| compound | symmetry | system | theory | result |
|---|---|---|---|---|
| rhombohedral Na2TiWO6 | R3, no. 146 | - | HSE06 | high-frequency dielectric constant 3.60; minimum optical phonon frequency at q = 0 165 cm^-1; highest optical phonon frequency for q → 0 including the nonanalytic term 877 cm^-1 |
| cubic LiAuBi | F-43m, no. 216 | - | r2SCAN | E_f -0.40 eV per atom |
| cubic perovskite cesium tin fluoride | - | - | r²SCAN with independent particles and HSE06's gap, where absorption reaches 1 per μm | photon energy at which the absorption coefficient reaches 1 μm⁻¹ 2.33 eV |
| tetragonal RbIr2P2 | I4/mmm, no. 139 | - | r²SCAN+rVV10 | net magnetization 0.00 Bohr magnetons per atom |
| monoclinic RbAuI2 | C2/m, no. 12 | - | r²SCAN+rVV10 | E_f -0.82 eV per atom |
| cubic sodium bismuth sulfide | Fd-3m, no. 227 | - | r2SCAN | mh* along the heaviest direction 1.80 m0; splitting between the top two valence bands at the VBM 0.18 eV; closest approach in energy of the next band to the lowest conduction band in the vicinity of the CBM 0.17 eV; minimum splitting between the top two valence bands near the VBM 0.00 eV; energy separation between the CBM and the opposite-spin conduction band edge 0.00 eV; depth of the highest opposite-spin valence state below the valence band maximum 0.00 eV |
| hexagonal ScGa3O3N2 | P63/mmc, no. 194 | temperature: 300, grain: 20 | Boltzmann equation in PET-MAD, on a structure that the potential relaxed and DFT didn't | MLIP-BTE fraction of phonon thermal conductivity arising from intermode tunneling at 300 K 2 %; τ_4ph⁻¹/τ_tot⁻¹ for heat-carrying phonons at T = 300 K (machine-learned potential, Boltzmann equation) 5 %; MFP below which phonons contribute 50% of κ_lat at 300 K (ML potential, BTE) 67.5 nm; mean phonon thermal conductivity κph at 300 K and 20 nm grain size from the Boltzmann transport equation with a machine-learned interatomic potential 7.74 W m-1 K-1 |
| PtTlBi | F-43m | wavelength: 633, thickness: 10 | PBEsol | chroma 17; solar absorptance of a flat surface 31 %; visible light transmittance of a film 10 nm thick 28 %; width of the photon-energy interval showing hyperbolic behaviour 0.00 eV; polarised reflectance contrast ΔR at 633 nm 0 points; mean absorption cross section per unit volume of a small sphere in water at wavelengths from 400 to 700 nm 21.3 μm² per μm³ |